At the PBEsol level, trigonal Ni-In compound Ni2In3(0001) [P-3m1, No. 164] (10.6 Å thick layer) shows a mean distance to the nearest neighbour of 2.616 Å, a distance between the film's outermost nuclei of 8.938 Å and a shortest distance between two atoms of 2.595 Å.
At the r2SCAN+D3(BJ) level, a sheet of InS [P63/mmc] (1 layer) shows a mean distance to the nearest neighbour of 2.521 Å, a height between the outermost atoms of 5.142 Å and a lattice constant a of 3.864 Å.
According to PBEsol, a (001) film of InTaO4 (about 8 Å thick, with Se for the outermost O) has a mean distance to the nearest neighbour of 2.078 Å, a height between the outermost atoms of 8.688 Å and a distance from a replaced site to the nearest atom of the rest of the film of 2.445 Å.
At the PBEsol level, phenacite-type Ge3N4(0001) (6.2 Å thick layer) shows a mean distance to the nearest neighbour of 1.782 Å, a distance between the film's outermost nuclei of 5.253 Å and a shortest distance between two atoms of 1.731 Å.
According to r²SCAN, the (100) surface of Sr2TiSnO6 [I4/m] (5.6 Å film) has a mean distance to the nearest neighbour of 2.012 Å, a distance between the film's outermost nuclei of 4.800 Å and a shortest distance between two atoms of 1.758 Å.
According to rev-vdW-DF2, a sheet of Sn4SSe2Te [Pm] (1 layer) has a mean distance to the nearest neighbour of 2.750 Å, a height between the outermost atoms of 8.833 Å, a lattice constant a of 4.233 Å and a lattice constant b of 4.543 Å.
At the PBEsol level, trigonal Si2CGe(11-20) [P3m1, No. 156] (8.5 Å thick layer) shows a mean distance to the nearest neighbour of 2.002 Å, a distance between the film's outermost nuclei of 8.312 Å and a shortest distance between two atoms of 1.820 Å.
According to PBE, the (100) surface of Nb2CN [Imm2] (7.5 Å film) has a mean distance to the nearest neighbour of 2.141 Å, a distance between the film's outermost nuclei of 5.797 Å and a shortest distance between two atoms of 2.020 Å.
At the PBE level, the (010) surface of Sn2Ge2C [Cm] (5.9 Å film) shows a mean distance to the nearest neighbour of 2.262 Å, a distance between the film's outermost nuclei of 5.052 Å and a shortest distance between two atoms of 1.398 Å.
At the PBE level, monoclinic Mg-La-In compound MgLa6In(010) [Cm, No. 8] (7.5 Å thick layer) shows a mean distance to the nearest neighbour of 3.373 Å, a distance between the film's outermost nuclei of 5.676 Å and a shortest distance between two atoms of 3.274 Å.
At the PBE level, the (110) surface of B2 FeRh [Pm-3m] (12.8 Å film) shows a mean distance to the nearest neighbour of 2.572 Å, a distance between the film's outermost nuclei of 10.74 Å and a shortest distance between two atoms of 2.507 Å.
According to PBE, tetragonal LaSbTe(100) [P4/nmm, No. 129] (11.1 Å thick layer) has a mean distance to the nearest neighbour of 3.146 Å, a distance between the film's outermost nuclei of 9.111 Å and a shortest distance between two atoms of 3.040 Å.